Nb3WIr2Pt6 (Pmm2), (113) surface
functional: r2SCAN
specific surface energy: 2.51 J m⁻²

rhombohedral Ba3V2O8 (barium orthovanadate) (R-3m), (0001) surface plane
functional: r2SCAN
specific surface energy: 0.56 J m⁻²

beta-K2SO4-type dirubidium molybdate, (0 1 3) surface plane
functional: PBEsol
specific surface energy: 0.21 J m⁻²

orthorhombic Bi1 K3 O9 Pa2 (Cmmm), (3 1 0) surface plane
functional: r2SCAN
remark: may be polar
specific surface energy: 0.96 J m⁻²